Computed values

tetragonal Fe<sub>2</sub>Al (100) surface (space group #139), d<sub>slab</sub> = 4.3 Å; r2SCAN+rVV10; net moment: 1.90 μB/atom
tetragonal MnFeAl (space group #129); DFT-r2SCAN; net moment: 1.93 μB/atom